Q: What does WC give for hexagonal LuF3 (space group P63/m) (in the unit cell of NpF3)?
A: The computed direct band gap is 6.980 eV.

Q: What does HSE06 hybrid DFT give for tetragonal Hf4N2O5 (space group I4cm) (remark: doubtful: two programs disagree under PBEsol)?
A: The computed direct band gap is 4.230 eV.

Task: estimate the DFT (PBEsol) result for tetragonal Ca2HfO4 (space group I4/mmm).
Answer: computed direct band gap 3.849 eV

Q: What does TPSS give for trigonal PtTl2F6 (space group P-3m1)?
A: The computed direct band gap is 2.472 eV.